Computed values

formula & case & theory & result \\
\hline
gaseous Ti(OEt)⁺ & triplet, cation of: ethoxotitanium & ωB97X-D3(BJ) & distance between the titanium and oxygen atoms 1.716 Å \\
third intermediate in the aqueous cleavage of the Ti-O bond of Ti(OH)3-OTi(OH)3 (a cluster model of TiO2) by HF2⁻ & 3 further explicit waters, etchant at 1 mol/L, a path on which the metal first binds the new group; at this point: with the bond whole and a new group other than water on the metal & B3LYP-D4/C-PCM & length of the Ti–O bond to the leaving group 2.032 Å \\
second intermediate in the aqueous cleavage of the Ti-O bond of Ti(OH)3-OTi(OH)3 (a cluster model of TiO2) by H2O2 (keeping its O-O bond) & 3 further explicit waters, etchant at 1 mol/L, a path on which the metal first binds the new group; at this point: with the bond whole and a new group other than water on the metal & B3LYP-D4/C-PCM & length of the Ti–O bond to the leaving group 1.834 Å \\
first intermediate in the aqueous cleavage of the Ti-O bond of Ti(OH)2F-OTi(OH)3 (a cluster model of TiO2) by H2O2 (keeping its O-O bond) & 3 further explicit waters, etchant at 1 mol/L, a path on which the metal first binds the new group; at this point: with the bond whole and a new group other than water on the metal & B3LYP-D4/C-PCM & length of the Ti–O bond to the leaving group 1.800 Å \\